Calculated properties

## Sr₂Ag₂ZrSe₅ (No. 12)
SevenNet-0+D3(BJ) (machine-learned potential) results
elastic-constant Debye temperature TD: 201.8 K

## Mg₅Rh₆Bi (No. 65)
PBEsol results
elastic-constant Debye temperature TD: 391.6 K

## V₉Ir (No. 12)
PBEsol results
elastic-constant Debye temperature TD: 379.6 K

## CdHgV₂O₆ (No. 1)
PET-MAD-S 1.6+D3(BJ) (machine-learned potential) results
elastic-constant Debye temperature TD: 218.7 K

## Ga₃BNP₃ (No. 8)
r²SCAN results
elastic-constant Debye temperature TD: 569.7 K

## Cu₂HgGeSe₂Te₂ (No. 42)
PBEsol results
elastic-constant Debye temperature TD: 205.2 K

## ZrHf2Se (Cmcm)
r²SCAN results
elastic-constant Debye temperature TD: 283.6 K

## WMoSiGe₃ (No. 8)
PBEsol results
elastic-constant Debye temperature TD: 533.3 K